Computed values

Formula & Space group & System & Functional & Computed Eg^dir [eV] & Harmonic average of the effective mass of holes over crystal directions [mₑ] \\
\hline
C13H6S12 & P-1 & under 0.5 GPa pressure & HSE12 & 2.305 & 1.122 \\